Simulation summary

Calculations on MoTiSnTe6 [Cm] ((001)-plane biaxial strain: +0.5%) with rev-vdW-DF2 yield a mean density of states in a window of roughly ±0.2 eV centred on EF of 0.520 states/eV per atom, a strain energy per atom of 0.305 meV/atom and a mean biaxial stress (tension positive) of 0.415 GPa. With r2SCAN+D3(BJ), we obtain for Sc3AlN4 [Pm] a hole effective mass (harmonic mean over directions) of 0.418 m₀. Calculations on B2NAs [P-4m2] (+1% biaxial strain in the (110) plane) with DFT (PBEsol) (remark: doubtful: differences from other cells or methods may come from unequal k-meshes, smearings or other settings) yield a lowest zone-centre optic mode frequency (negative when imaginary) of 299.6 cm⁻¹. Calculations on LuF3 [P-3m1] ((0001)-plane biaxial strain: +2.4%) with DFT (PBE) (remark: doubtful) yield a lowest zone-centre optic mode frequency (negative when imaginary) of 109.6 cm⁻¹. Calculations on CoFeC2O6 [R-3] ((0001)-plane biaxial strain: -0.8%) with DFT (LDA) yield an εzz (z normal to the (0001) plane) of 1.069 %. Calculations on TiO2 [P3121] with DFT (PBE) yield a lowest zone-centre optic mode frequency (negative when imaginary) of 30.93 cm⁻¹, an average ε∞ of 3.658, a long-wavelength index of refraction (isotropic average) of 1.913 and a birefringence Δn (ne − no) of 0.036. Experimentally, TiO2 (anatase, I41/amd) has a refractive index of 2.554 (at 589 nm). Experimentally, TiO2 (rutile, P42/mnm) has an electronic permittivity of 7.37 (weighted mean over directions) and a size of the birefringence of 0.287 (at 589 nm). Calculations on RhCo2Ni [P4/mmm] with DFT (r2SCAN) yield a magnetic moment of 1.37 μ_B/atom. Calculations on Mg4Si3GeN8 [P1] with LAK yield a hole effective mass (harmonic mean over directions) of 1.613 m₀. Calculations on rocksalt GeSe [Fm-3m] (4 GPa) with DFT (PBEsol) yield a lattice parameter a of 5.456 angstrom, a ρ_calc of 6.200 g/cm^3, a mean NN distance of 2.728 angstrom, a shortest Ge–neighbor distance in the first coordination shell of 2.728 angstrom, a maximum first-shell bond length around germanium of 2.728 angstrom and a volumetric strain of -5.161 %. In the lab, GeSe (high-temperature cubic B1, Fm-3m) at ambient pressure shows a = 5.73 Å. In the lab, GeSe (orthorhombic, Pnma) at ambient pressure shows a density of 5.52 g/cm³. Calculations on VWGeSi3 [Amm2] with PET-OMAD-S (machine-learned potential) yield a lowest zone-centre optic mode frequency (negative when imaginary) of 155.7 cm⁻¹. Calculations on Ti2CaSrO6 [P4/mmm] with PBE+U yield an electron effective mass of 0.63 m₀. With PBE+U, we obtain for TiNbO4 [Cmmm] (remark: doubtful: it includes the strain energy of another functional's geometry) an energy per atom referenced to the P4/mmm structure of -193.4 meV/atom.